{"formula": "Nb₃MoN₄", "sg": "P-6m2", "xc": "DFT-r2SCAN", "density of states N(E) averaged over approximately EF ± 0.4 eV [states/eV per atom]": 0.304}
{"formula": "MgScNiCu", "sg": "F-43m", "case": "neutral Ni-on-Mg antisite, 32-atom cell", "xc": "DFT-HSE06", "density of states N(E) averaged over approximately EF ± 0.4 eV [states/eV per atom]": 0.506}
{"formula": "ordered Zr₀.₅Ti₂.₅Co₂Si₃", "sg": "Amm2", "xc": "DFT-HSE06", "density of states N(E) averaged over approximately EF ± 0.4 eV [states/eV per atom]": 0.493, "mixing enthalpy with respect to Cmcm Zr₃Co₂Si₃ and Cmcm Ti₃Co₂Si₃ [meV atom⁻¹]": 10.95}
{"formula": "Ba₂CaRuO₆", "sg": "I4/m", "xc": "SOGGA", "remark": "not the ground state", "density of states N(E) averaged over approximately EF ± 0.4 eV [states/eV per atom]": 0.414, "spin polarisation near the Fermi level [%]": 57.67, "largest on-site spin moment [Bohr magnetons]": 1.169}
{"formula": "ordered MoReS₂.₅Te₁.₅", "sg": "Pm", "xc": "HISS", "density of states N(E) averaged over approximately EF ± 0.4 eV [states/eV per atom]": 0.305}
{"formula": "Sc₄PdNi₂Cu", "sg": "R-3m", "xc": "DFT-PBEsol", "density of states N(E) averaged over approximately EF ± 0.4 eV [states/eV per atom]": 0.712}
{"formula": "Sc6In2N", "sg": "Fm-3m", "case": "neutral In vacancy, 36-atom cell", "xc": "DFT-PBEsol", "density of states N(E) averaged over approximately EF ± 0.4 eV [states/eV per atom]": 0.929}
{"formula": "CeNi9Si2", "sg": "I41/amd", "xc": "DFT-HSE06", "density of states N(E) averaged over approximately EF ± 0.4 eV [states/eV per atom]": 0.458}
{"formula": "γ-TiAl", "sg": "P4/mmm", "case": "Al-site Mg, 12.5% Mg", "xc": "DFT-r2SCAN", "density of states N(E) averaged over approximately EF ± 0.4 eV [states/eV per atom]": 0.871}
{"formula": "LaNi₄Cu", "sg": "F-43m", "case": "Cu-site Ag, 1 in 4", "xc": "HSEsol", "density of states N(E) averaged over approximately EF ± 0.4 eV [states/eV per atom]": 0.567}
{"formula": "CaMg2LaAg4", "sg": "R-3m", "case": "neutral Ag-on-Ca antisite, 32-atom cell", "xc": "DFT (LDA)", "density of states N(E) averaged over approximately EF ± 0.4 eV [states/eV per atom]": 0.526}
{"formula": "ZrTi3Pt4Si4", "sg": "Pm", "xc": "DFT-PBEsol", "density of states N(E) averaged over approximately EF ± 0.4 eV [states/eV per atom]": 0.409}
{"formula": "W₂Ir₃Co₃", "sg": "Amm2", "xc": "DFT-r2SCAN", "density of states N(E) averaged over approximately EF ± 0.4 eV [states/eV per atom]": 0.537, "spin polarisation near the Fermi level [%]": 7.81, "largest on-site spin moment [Bohr magnetons]": 1.308}
{"formula": "WPt₂Cu", "sg": "Cmmm", "xc": "DFT-r2SCAN", "density of states N(E) averaged over approximately EF ± 0.4 eV [states/eV per atom]": 0.475}
{"formula": "TiMo₂AlC₂ MAX phase", "case": "Mo-site vanadium, 25% V", "xc": "OFR2", "density of states N(E) averaged over approximately EF ± 0.4 eV [states/eV per atom]": 0.450}
{"formula": "In₆GaN₂As₅", "sg": "R3m", "case": "neutral As vacancy defect (site 2 of 5), 42-atom cell", "xc": "DFT-PBEsol", "density of states N(E) averaged over approximately EF ± 0.4 eV [states/eV per atom]": 0.162}